DFT results

Crystal & Symmetry & Case & measured & Method & Remark & Result \\
\hline
ZrTaTi$_{2}$V$_{2}$Ru$_{2}$ & P$\bar{4}$m2, #115 & - & - & LDA & - & density of states within about 0.4 eV of the Fermi level 1.195 states/eV per atom; largest spin moment on one atom 1.090 μB \\
TaNb2Co2Al7 & Cm & +0.75% uniaxial strain along [010] & - & r²SCAN & - & density of states within about 0.4 eV of the Fermi level 0.612 states/eV per atom; energy relative to the unstrained cell 0.720 meV/atom; uniaxial stress, positive in tension 2.178 GPa \\
Ti$_{2}$Mo$_{2}$Se$_{3}$Te$_{5}$ & Cm, #8 & at 8 GPa & - & rev-vdW-DF2 & - & density of states within about 0.4 eV of the Fermi level 0.664 states/eV per atom \\
Zr3TaNb8 & R3m & +1% biaxial strain in the (10-10) plane & - & HSE & - & density of states within about 0.4 eV of the Fermi level 1.271 states/eV per atom; energy relative to the unstrained cell 0.994 meV/atom; mean in-plane stress, positive in tension 0.919 GPa \\
Gd$_{4}$SnPTe$_{2}$ & Imma, #74 & C2/m order with 46% unlike pairs & - & GGA-PBEsol & - & density of states within about 0.4 eV of the Fermi level 1.866 states/eV per atom; spin polarisation near the Fermi level -82.26 %; largest spin moment on one atom 6.940 μB; energy relative to the P2/m order with 46% unlike pairs -0.094 meV/atom \\
Cu4PbGeS4Se2 & Cm & - & - & LDA & - & density of states within about 0.4 eV of the Fermi level 0.308 states/eV per atom \\
Fe$_{3}$AlSiGe & P4/nmm, #129 & - & - & GGA-PBEsol & - & density of states within about 0.4 eV of the Fermi level 0.693 states/eV per atom; energy relative to the P4/mmm order -1.030 meV/atom \\
CrTi$_{5}$ZrN$_{7}$ & R3m, #160 & - & - & LDA & - & density of states within about 0.4 eV of the Fermi level 0.415 states/eV per atom; spin polarisation near the Fermi level 4.13 %; largest spin moment on one atom 2.051 μB \\
Ti$_{3}$InN$_{2}$ & P6$_{3}$/mmc, #194 & at 16 GPa & - & r²SCAN & - & density of states within about 0.4 eV of the Fermi level 0.470 states/eV per atom \\
L12 FePd$_{3}$ & - & spins alternating (001) planes & FePd3 (Cu3Au type, Pm-3m): ordered moment = 2.7 μB (for Fe) & r²SCAN & - & density of states within about 0.4 eV of the Fermi level 0.869 states/eV per atom; largest spin moment on one atom 3.563 μB; energy relative to the ferromagnetic start 84.32 meV per Fe atom \\
B$_{4}$Al$_{3}$NAs$_{6}$ & R3m, #160 & - & - & GGA-PBEsol & - & density of states within about 0.4 eV of the Fermi level 0.103 states/eV per atom \\
BaPbHfNbO$_{6}$ & I$\bar{4}$m2, #119 & - & - & r²SCAN & doubtful: the average over energy may be far from the value at the Fermi level itself, and can even change the other way & density of states within about 0.4 eV of the Fermi level 0.322 states/eV per atom \\
Ti$_{5}$Co$_{6}$Cu & Immm, #71 & -1.5% uniaxial strain along [001] & - & r²SCAN & - & density of states within about 0.4 eV of the Fermi level 0.794 states/eV per atom; energy relative to the unstrained cell 0.947 meV/atom; uniaxial stress, positive in tension -2.094 GPa \\
Cu$_{3}$Mo$_{13}$ & Amm2, #38 & +2.25% shear strain between [100] and [001] & - & rev-vdW-DF2 & - & density of states within about 0.4 eV of the Fermi level 0.827 states/eV per atom \\
IrCo3Ni & Imm2 & -1% biaxial strain in the (010) plane & - & rVV10 & - & density of states within about 0.4 eV of the Fermi level 1.377 states/eV per atom; largest spin moment on one atom 1.706 μB; energy relative to the unstrained cell 2.399 meV/atom; mean in-plane stress, positive in tension -3.314 GPa \\
CsCl-type CoSi & Pm-3m & spins alternating (001) planes & - & r²SCAN & - & density of states within about 0.4 eV of the Fermi level 0.449 states/eV per atom; largest spin moment on one atom 0.591 μB \\